Computed values

tetragonal (P42/nmc) HfO2 with Sn on 6.25% of the cation sites, stress-free, one quasi-random Hf30Sn2O64 cell
functional: HSE
remark: not checked against measurements; the tetragonal cell is distorted, and is tetragonal only on average
direction-averaged optical permittivity: 4.39

CCHCHCHCCHC_ads on rhodium (211)
functional: rev-vdW-DF2
d_min(C–Rh), adsorbate C to surface Rh: 1.98 Å
length of the longest C-C bond within the adsorbed species: 1.46 Å